DFT results

Task: estimate the optB88-vdW//rev-vdW-DF2 result for *CH<sub>3</sub>OH → *CH<sub>3</sub>O + *H on Ir(211) predosed with fluorine to 12.8 atoms nm⁻² (A = 1.09 nm²) (remark: the same calculation in rev-vdW-DF2 missed its lab check on clean surfaces' barriers; the barrier may be far too high, as the path may not begin at the reactant's lowest pose).
Answer: E<sub>TS</sub> − E<sub>IS</sub>, with the adsorbed reactant as initial state 1.90 eV and transition-state destabilization relative to the clean surface, both energies referenced to the gas (positive = less stable) 0.56 eV